First-principles data

Substitutional Ga on the Ge site (Ga_{Ge}) (site 1 of 2) in GeSe2 (space group Fdd2, #43) (1 out of 12) was studied in PBE+D3(BJ) (remark: doubtful: it includes the strain energy of another functional's geometry), where its substitution energy equals 0.52 eV.

Within GGA-PBEsol, Pb6S5Se (space group P-3m1, #164) (remark: doubtful: the gap is so narrow that the bands may be inverted) is found to have a mean electron effective mass of 0.12 m_e.